La2InTe (R-3m, #166), C2/m-ordered; PBEsol; volume 33.2 Å³ per atom
Ti2S (P63/mmc), on the lattice of Ti2Se; PBEsol; average DOS within approximately ±0.2 eV of the Fermi level 0.821 states/eV per atom; shear modulus (VRH average) 65.76 GPa; E_Hill 159.5 GPa; C11 159.2 GPa; C12 45.97 GPa; C13 53.56 GPa
TaTiW4 (C2/m); vdW-DF-cx; average DOS within approximately ±0.2 eV of the Fermi level 0.662 states/eV per atom
c-ZrO2; r2SCAN (remark: doubtful: it includes the strain energy of another functional's geometry); total-energy difference E − E_Pca21 42.81 meV per atom
C5H5FBrN (P21/m, #11); r2SCAN+D4; minimum optical phonon frequency ω_min at the Γ point (imaginary modes negative) 38.71 cm⁻¹; direction-averaged optical dielectric constant 2.828; directionally averaged long-wavelength refractive index 1.682
W2S3Se (Cm), +2.4% biaxial strain in the (100) plane; GW (G0W0@PBEsol); theoretical minimum vertical band gap 1.965 eV
HfPtS2Se2 (Cm), on the lattice of HfSnS2Se2; r2SCAN+rVV10; B0 17 GPa
InSnO3 (P-31m, #162), (0001)-plane biaxial strain: -0.8%; r2SCAN+rVV10; energy difference ΔE with respect to the unstrained lattice 1.470 meV per atom; half-trace of the in-plane stress tensor (compression negative) -1.515 GPa
Rh2Au (P-3m1, #164); PBEsol; ΔEf 0.13 eV per atom
Fe5Al3 (Im-3m, #229), under biaxial strain of +2% in the (001) plane, other dimensions fixed; HSEsol; average DOS within approximately ±0.2 eV of the Fermi level 0.252 states/eV per atom; degree of spin polarisation around EF -8.72 %; maximum atom-resolved spin moment 3.040 μ_B
MoVPt2Se8 (P2, #3); PBEsol; magnetization M 0.08 μB/atom
Li2SiWO6 (R3); PET-OMat-S (machine-learned potential); shear modulus (VRH average) 39.86 GPa; E_Hill 104.4 GPa; C11 275.2 GPa; C12 117.3 GPa; C13 12.45 GPa; C33 114.0 GPa